| Compound | Symmetry | Method | Bulk modulus K [GPa] |
|---|---|---|---|
| trigonal In3Sb2As | P3m1 | SevenNet-l3i5 (machine-learned potential) | 40 |